With PET-OMAD-S (machine-learned potential), we obtain for ordered In0.625Ga0.375Te (#5) (remark: without LO-TO splitting) a top optical phonon of 203 cm-1.
With DFT-PBE, we obtain for Pb2ZrTiO6 (P4mm) (-2% uniaxial strain along [001]) (remark: without LO-TO splitting) a top optical phonon of 736 cm-1.